Calculations on monoclinic GeMg<sub>2</sub>N<sub>4</sub>Si (space group Pc) with DFT (PBEsol) (remark: doubtful: it includes the strain energy of another functional's geometry) yield an alloy formation enthalpy from the Pna21 parent compounds MgGeN<sub>2</sub> and MgSiN<sub>2</sub> of 2.672 meV per atom.